{"formula": "bare θ-TaN(0001), ending in Ta", "case": "ordered monolayer of the phosphonic acid C12H27O3P (R-PO(OH)2 → RPO3H* + ½ H2, R = dodecyl), 3.84 molecules per nm², 2 per cell", "xc": "r2SCAN+rVV10 on rev-vdW-DF2 geometries", "remark": "not checked against measurements", "work function of the uncoated surface [eV]": 5.24}
{"formula": "zinc-blende ZnS(110), with one H2S for each top Zn, a third of them split into SH and H", "case": "band of the wag of SH2 bonded to Zn (the lower in wavenumber of 2 such; 2 modes per cell) at the reacting site before the step S-H* + SiMe3(NMe2) → S-SiMe3* + HNMe2, 1.2 nm² cell", "xc": "rev-vdW-DF2", "harmonic wavenumber (intensity-weighted mean) [cm-1]": 521}
{"formula": "H/Si(110) (H-capped everywhere but the reacting site)", "case": "band of the Si-H stretch of SiH bonded to three Si (2 modes per cell) beside the reacting site before the step SiHCl3(g) → SiHCl2* + Cl* (at two bonded surface atoms (bare Ge and bare Ge)), 1.3 nm² cell", "xc": "rev-vdW-DF2", "mean length of the stretching bonds [Å]": 1.506}
{"formula": "atomic C adsorbed on Si-terminated tetragonal WSi2(112) precovered with 4.8 Cl per nm²", "case": "1.24 nm² cell", "xc": "rev-vdW-DF2", "net Bader charge on the adsorbate [e]": -1.91, "work function change on adsorption [eV]": 0.00, "highest harmonic wavenumber of the adsorbate [cm-1]": 800}